Computed values

crystal	case	method	remark	lower limit of log10 of the uptake-rate ratio Co(0001)/SiO2 at 250 °C	lower limit of log10 of the uptake-rate ratio Co(0001)/SiO2 at 350 °C	maximum log10 ratio of uptake rates, Co(0001) over SiO2, at 250 °C (upper bound)	maximum log10 ratio of uptake rates, Co(0001) over SiO2, at 350 °C (upper bound)
clean Co(0001) surface versus an a-SiO2 surface with 4.1 OH groups per nm²	initial uptake of tricarbonyl(trimethylenemethane)ruthenium after the inhibitor aniline (100 Pa; a layer with a one-molecule gap in each cell wherever it stays), precursor at 10 Pa	transition-state theory on optB88-vdW//r²SCAN+rVV10 (no better than guessing on published processes)	r2SCAN+rVV10 missed its lab check on sticking probabilities; first steps on ideal surfaces, not a film's selectivity; one patch of a glass that a learned potential made; the limits are for a further step that takes 1 s or no time; the reference surface relaxed to a lower form; the slab has a lower form; this approach missed its lab check on selectivity; uptake on Co(0001) is rough	4.7	4.8	6.9	8.7